Calculated properties

PBEsol predicts that diffusion of host Ti atoms along the [1$\bar{1}$00](11$\bar{2}$1) STGB of HCP titanium (remark: the same calculation in r2SCAN missed its lab check) has an E$_{f}$(V_Ti) of 1.59 eV.